Simulation summary

| crystal | symmetry | system | method | result |
|---|---|---|---|---|
| trigonal TaWC | No. 156 | - | r2SCAN | volume 13.1 Å³/atom |
| MgMo3N4 | R-3m | - | phonons alone in PBEsol, at 300 K | mean free path of electrons at 300 K 5.0 nm |
| hexagonal Cs2Y2W3O13 | No. 194 | - | r2SCAN, of the electrons alone, at long wavelengths | refractive index 1.689; birefringence 0.002 |
| ZnAuPS4 | I-4 | temperature: 300, doping: 19 | a relaxation time of 10 fs in r2SCAN with spin-orbit coupling | peak power factor with electrons at 300 K for 10 fs 2.2 μW/(cm K²); peak power factor with holes at 300 K for 10 fs 17.6 μW/(cm K²) |